Calculated properties

Formula  System  Theory  ²⁷Al nuclear quadrupole coupling constant (NQCC) [MHz]  Atomic spin population (Voronoi partitioning) [electrons]
AlN (aluminium nitride)  (Hf(Al)–Va(N)) defect complex, charge +1, spin 1/2, about Cs symmetry, nucleus: Al with 3 N at 1.88 to 1.91 Å, 3.01 Å from the atom with the most spin, mean of 2 alike  DD-PBE0 on HSE06 geometries  7.63  0.151